Computed values

We ran MGGAC on CrFe2Ni9 [P4/mmm] and found that its DOS within ~0.4 eV of E_F is 0.703 states/eV per atom, its spin polarisation near the Fermi level is -9.08 % and its maximum spin magnetic moment on a single atom is 3.219 μB.